Simulation summary

Calculations on an isolated pair of neutral Br and Y atoms (lowest electronic state found, classical scattering by the repulsive part of the potential, by centre-of-mass energy) with scalar-relativistic r2SCAN (remark: not checked against measurements) yield an elastic momentum-transfer cross section Qm at 100 eV of 4.92 Å², an elastic momentum-transfer cross section Qm at 300 eV of 2.95 Å², an elastic momentum-transfer cross section Qm at 1000 eV of 1.53 Å² and an elastic momentum-transfer cross section Qm at 3000 eV of 0.808 Å².
Calculations on B11 TiAu (space group P4/nmm) (crystal structure from r2SCAN) with GGA-PBEsol yield an average Fermi velocity of 4.47 ×10⁵ m/s.
Calculations on the gas-phase electron-impact dissociative ionization e + Ru(CO)5 → Ru(CO)4⁺ + CO + 2e with B2GP-PLYP-D3(BJ)//ωB97X-D3(BJ) (remark: not checked against measurements) yield a thermochemical reaction threshold ΔE(0 K) of 9.21 eV.
With r2SCAN on r2SCAN+rVV10 geometries, we obtain for a Si atom (in C7H20NSi, which has no bond to the surface; bonded to 3 C and N) of reacted SiMe3(NEt2) (turned into C7H20NSi (with H from the slab, with no bond to the surface)) on Ru(0001)-(1×1)-H with H in all fcc hollows (θ = 0.99 nm⁻²) (remark: other products may be lower; the hole is probably overscreened in this small cell; a charge-transfer final state, so the main line may lie higher) a final-state partial charge on Si from Bader analysis, including the charge of the core hole of 1.88 e and an increase in the adsorbate's Bader electron population with the core hole (an overestimate of the charge transfer) of 0.57.
Calculations on a surface Si atom (bonded to 3 N, and to P of the adsorbate; 0.3 Å below the adsorbate-free surface's top heavy atom) beside intact adsorbed PH3 on bare β-Si3N4 (0001) surface (θ = 0.67 nm⁻²) with PBEsol ΔSCF on r2SCAN+rVV10 geometries (remark: its lab check passed, but had no case like this; the surface is metastable, as it has a lower form; at best metastable, as a reacted form is lower) yield a Si 2p3/2 core-level binding energy (CLBE, from the surface's pre-adsorption vacuum level, aligned to one measured peak) of 106.69 eV and a Si 2p3/2 relative binding energy (substrate line set to zero) of -0.04 eV.
With r2SCAN+rVV10, we obtain for a single Cu adatom on Cu(111) with a quarter monolayer of Cl (remark: the added element's arrangement is assumed) a minimum adatom–Cl distance in the ground-state adsorption geometry of 2.14 Å, a vertical adatom height in the most favourable adsorption site, referenced to the clean surface's outermost atom of 0.18 Å, a QTAIM (Bader) charge at the minimum-energy site of 0.56 e and an absolute value of the Hirshfeld-projected spin moment on the adatom, most stable site of 0.00 μB.
Calculations on an H atom (neighbours Ga at 1.59 Å (which has 3 O); nearest O at 2.75 and 2.82 Å) at an O vacancy holding two H (charge +2; as one H on metal and a hydroxyl; the missing O was bonded to 1 Ga and 3 Zn; nearest metals Ga at 1.7 Å, Zn at 2.1 Å, Zn at 2.2 Å, Zn at 2.7 Å and Ga at 3.0 Å) in amorphous 1:3:2 indium-gallium-zinc oxide with HSE06 on r2SCAN geometries (remark: such values missed their lab check, which had only other elements; a learned potential made the glass; includes a lasting rearrangement of the glass) yield a ²H QCC (C_Q) of 0.068 MHz and a quadrupolar asymmetry of 0.10.
Calculations on the reaction NbFCl2(g) + e⁻ → NbCl2(g) + F⁻(g) with B2GP-PLYP-D3(BJ)//ωB97X-D3(BJ) (remark: not checked against measurements) yield a thermochemical reaction threshold ΔE(0 K) of 2.46 eV.
Calculations on the gas-phase reaction RuCp2 + SiCl(OSiH3)3 → RuCpCl + Si(OSiH3)3(cyclo[CHCHCHCHCH]) (second reactant: a molecular model of a chloride; surface modeled: silica) with ωB97M-V//ωB97X-D3(BJ) yield an Eckart tunneling correction factor for the highest transition state at 100 °C of 1, an Eckart tunneling correction factor for the highest transition state at 200 °C of 1, an Eckart tunneling correction factor for the highest transition state at 300 °C of 1 and an Eckart tunneling correction factor for the highest transition state at 400 °C of 1.
Calculations on the S–B complex (SSi–BSi) in Si (charge 0, spin 1/2, about C3v symmetry, nucleus: Si with 4 Si at 2.35 to 2.36 Å, 3.41 Å from the atom with the most spin, mean of 3 alike) with r2SCAN on HSE06 geometries (remark: probably depends on the cell's size) yield a Voronoi atomic spin population ρ of 0.020 electrons.
Calculations on substitutional O (OGe) in Ge (q = -1, S = 1/2, O displaced into an interstitial-vacancy-like configuration, without electron-phonon scattering) with r2SCAN + T-matrix and Boltzmann transport (remark: this method missed its lab check on dopants that give free carriers; leaves out scattering by the defect's spin or reorientation; rough, as an atom is too loosely held to be harmonic) yield a defect concentration at which κ_latt(300 K) is 10% below its defect-free value of 2.7e+18 cm^-3 and a defect concentration at which κ_latt(300 K) is 50% below its defect-free value of 4.7e+19 cm^-3.
With rev-vdW-DF2, we obtain for Me3Ga adsorbed on adsorbate-free Mo(110) (coverage 0.89 per nm², reacted: split into GaCH3 (on Mo) and 2 × CH3 (on Mo), 2 Ga-C bonds opened) (remark: the same calculation in r2SCAN+rVV10 missed its lab check; other products may be lower) an energy change on reactive adsorption of the gas-phase molecule (negative if exothermic) of -3.49 eV.